bare Ru(0001) surface, tetrakis(ethylmethylamido)hafnium adsorbed on a full inhibitor layer of acetylacetone (enol) (bound by Hacac → C5H7O2* + ½ H2; 2.5 per nm²), 1.57 nm² periodic slab model by r2SCAN+rVV10 → shortest distance from the molecule's H to an inhibitor's H 2.08 Å, height of the precursor's Hf above the undisturbed layer's top heavy atom 0.6 Å, net Bader charge of the adsorbed molecule 0.02 e
bare TiN(100), tetrakis(dimethylamido)hafnium adsorbed on a full inhibitor layer of butanethiol (bound by BuSH → C4H9S* + ½ H2; 5.6 per nm²), 1.78 nm² cell by r2SCAN+rVV10 (remark: its electronic state is in doubt; the reference layer relaxed to a lower form) → shortest distance from the molecule's H to an inhibitor's H 2.23 Å, height of the precursor's Hf above the undisturbed layer's top heavy atom 4.1 Å, net Bader charge of the adsorbed molecule 0.01 e